First-principles data

## Ba2MgBr6 [P-3m1]
DFT (PBE) results
V/N: 35.3 A^3/atom